Computed values

GGA-PBEsol run on Ga3BNP3 [Amm2] (remark: doubtful) finished: θD from elastic constants = 549.8 K
RPBE run on GaAlNP(11-20) slab [P3m1], slab thickness = 5.3 Å finished: E_vac − E_VBM = 5.22 eV
r2SCAN+D4 run on chalcopyrite AgGaS2(110) slab, slab thickness = 14.0 Å finished: electron affinity χ = 4.17 eV
r²SCAN run on Sc5InN6 [P-3m1], neutral Sc vacancy (site 1 of 3), 36-atom cell finished: mean outward relaxation of the nearest neighbours around the defect = 0.157 angstrom, largest displacement of a host atom = 0.160 angstrom
r²SCAN run on PdPt3Al3Ge [P1] (remark: doubtful: it includes the strain energy of another functional's geometry) finished: enthalpy of mixing ΔH_mix from the R3 end members Pd4Al3Ge and Pt4Al3Ge = -12.17 meV atom⁻¹
PET-OMAD-S (machine-learned potential) run on CdPd7Si4 [Cm], mid pair (remark: doubtful: the cells may differ in a second way, such as a distortion that only some of them made, so their differences needn't come from the stated change) finished: pair interaction energy (negative = attractive) = -0.776 eV
LAK run on GeSi5N8 [I-4], Ga substituting for Si (site 1 of 2), 1 in 10 (remark: doubtful: it includes the strain energy of another functional's geometry) finished: energy of substitution = 3.10 eV
GGA-PBEsol run on Zn3STe2(11-20) slab [P3m1], slab thickness = 8.3 Å finished: surface energy = 0.26 J/m2
r2SCAN+SOC run on W2Mo2SeTe7 [Pm], Bi-on-Te substitution (site 5 of 7), 1/14 substitution finished: DOS within ~0.4 eV of EF = 0.316 states/eV per atom
GGA-PBE run on B2 HfCo(110) slab [Pm-3m], slab thickness = 4.5 Å (remark: doubtful) finished: magnetic moment = 0.00 μ_B/atom
PET-MAD-S 1.6 (machine-learned potential) run on Ge3Sn3P6N2 [P-6] finished: volume per atom = 23.1 Å³ per atom
GGA-PBE run on Cd2ZnSeSTe [Pmm2], neutral Zn-on-Cd antisite (site 1 of 4), 24-atom cell finished: calculated largest eigenvalue gap in the neighborhood of the Fermi level = 0.429 eV, calculated E_LUMO − E_HOMO = 0.429 eV